r2SCAN+D3(BJ)-ATM predicts that a (010) slab of Ba₃LaO₄ [C2/m, no. 12] (9.4 Å thick) has an electronic DOS in a window of about ±0.2 eV centered on the Fermi energy of 0.337 states/eV per atom. LDA predicts that a (010) slab of Au₃Sn₂Bi [P2₁/m, no. 11] (8.4 Å thick) has an electronic DOS in a window of about ±0.2 eV centered on the Fermi energy of 0.413 states/eV per atom. PBEsol gives a (112̄0) slab of Hf₂AsP [R3m, no. 160] (10.9 Å thick) an electronic DOS in a window of about ±0.2 eV centered on the Fermi energy of 0.464 states/eV per atom. r2SCAN+rVV10 gives a (001) slab of Ru₅Ir₆Co [Immm, no. 71] (5.7 Å thick) (remark: doubtful) an electronic DOS in a window of about ±0.2 eV centered on the Fermi energy of 1.262 states/eV per atom, a spin polarisation near the Fermi level of -14.47 % and a maximum spin magnetic moment on a single atom of 2.060 μB.